LDA gives S_{P} (next to 4 In) in tetragonal In5GaP4As2 (P-4m2, tetragonal) (1 out of 8) a substitution energy E_sub of -0.13 eV.